We ran HSE06 on tetragonal rubidium gold lead hydride Rb3AuPb4H2 in P-4m2, no. 115 and found that its theoretical E_g (direct) is 0.41 eV.